First-principles data

## GaAl5P5As (space group P3m1), -3.6% biaxial strain in the (0001) plane, other dimensions held
r2SCAN results
mh* (harmonic average over directions): 0.396 m_0
energy relative to the unstrained structure: 40.31 meV per atom
avg. in-plane stress (+ = tension): -9.212 GPa